First-principles data

[HSE06 hybrid DFT] m-zirconium oxide, niobium–fluorine defect pair (Nb_Zr–F_i), charge -1, spin 1/2, about C1 symmetry, nucleus: Zr with 7 O at 2.06 to 2.24 Å, 3.42 Å from the atom with the most spin (remark: hardly checked against measurements for such a metal; the isotropic part is numerically unsure by about 3 MHz; the isotropic part lacks core polarization): isotropic hyperfine parameter a for zirconium-91 = -7.78 MHz
[PBEsol on HSE06 geometries] hafnium zirconate (HfZrO4) in Pc, lanthanum-for-hafnium substitution, polar orthorhombic phase, Hf and Zr in alternate (001) planes, charge +1, spin 1, about C1 symmetry, nucleus: Zr with 7 O at 2.03 to 2.28 Å, 8.3 Å from the atom with the most spin (remark: a lower, rearranged state exists; the defect's images may have set the spin's place; the isotropic part is numerically unsure by about 3 MHz; the isotropic part lacks core polarization): isotropic hyperfine parameter a for zirconium-91 = -3.98 MHz
[HSE06 hybrid DFT] zircon-type ZrSiO4, lanthanum–vacancy defect pair (La_Zr–V_O), charge 0, spin 1/2, about Cs symmetry, nucleus: Zr with 8 O at 2.10 to 2.28 Å, 3.64 Å from the atom with the most spin (remark: this charge is never the stable one; the isotropic part is numerically unsure by about 3 MHz; the isotropic part lacks core polarization): isotropic hyperfine parameter a for zirconium-91 = -15.9 MHz